Calculated properties

P substituting for Ni at the coincidence interface of NiAl(110) with Ta-terminated WC-type TaN(0001), one solute atom per 1.51 nm², matched at 13:20 surface cells, rotated by 16.1°, TaN strained by 1.5% and -0.6%
functional: r2SCAN
remark: not checked against measurements; an idealized interface, with no sites tried inside the TaN; the host has moments that may be an artifact; the conductor would break within itself first
free-surface segregation energy from a substitutional site in bulk NiAl (negative if bound) (solute on the NiAl fracture surface): -1.96 eV